{"formula": "UCaF₆", "sg": "Fm3̄m", "xc": "r2SCAN+U", "E_VBM − E_VBM(opposite spin) [eV]": 4.11, "E_CBM(opposite spin) − E_CBM [eV]": 0.63}
{"formula": "CrAl₂Cl₈", "sg": "Pca2₁", "xc": "r2SCAN+U+rVV10", "E_VBM − E_VBM(opposite spin) [eV]": 1.84, "E_CBM(opposite spin) − E_CBM [eV]": 1.87}